Calculated properties

BaIr2Si2(001) (I4/mmm), alternative termination by PBE => E_surf 0.89 J/m²
AuBi (R-3m) by r2SCAN+rVV10 => volume 25.6 Å³ per atom